First-principles data

orthorhombic MgZnSiO4 (Pmc21, orthorhombic), neutral Mg vacancy defect (v_{Mg}), 28-atom supercell, elemental reference states by PET-OMat-S+D3(BJ) (machine-learned potential) -> defect formation energy 7.22 eV
ZrFeCo4 (F-43m), neutral Fe vacancy, 24-atom cell, from the pure elements by HSE06 (remark: doubtful: it includes the strain energy of another functional's geometry) -> defect formation energy 1.97 eV